{"compound": "hexagonal La2O3", "space_group": "P-3m1", "system": "-0.75% biaxial strain in the (10-10) plane", "method": "r2SCAN+D4", "electron band mass [mₑ]": 1.27}
{"compound": "cubic strontium fluoride", "experimental value": "static permittivity 6.5 (300 K, 500 Hz to 100 GHz)", "method": "PBE", "static ε_r": 7.6}
{"compound": "Gd2Fe5Si8", "space_group": "P-3m1", "method": "PBE+U", "mean atomic volume [Å3/atom]": 14.3}
{"compound": "HfGeO4", "space_group": "I-4m2", "method": "r²SCAN", "calculated band gap E_g [eV]": 3.59}
{"compound": "scandium bismuth iron oxide (ScBi₂FeO₆)", "space_group": "R3", "method": "PBE+U", "highest spin moment of any atom [Bohr magnetons]": 4.124}
{"compound": "SnGe₃Se₄", "space_group": "Cm", "system": "[001], [010] shear strain component = +6.75%", "method": "PBE0", "calculated minimum direct band gap [eV]": 0.976}
{"compound": "Zr₄N₄SO", "space_group": "Cm", "method": "PBE", "mass density [g/cm³]": 4.540, "mean nearest-neighbour distance [angstrom]": 2.100, "cell length a [angstrom]": 5.543, "b lattice parameter [angstrom]": 11.30, "unit-cell parameter c [angstrom]": 5.529, "lattice parameter β (conventional cell) [degrees]": 97.70}
{"compound": "calcium chloride", "system": "two-dimensional structure, +2.4% in-plane biaxial strain", "method": "revPBE+D3(BJ)", "electron affinity χ [eV]": 2.13}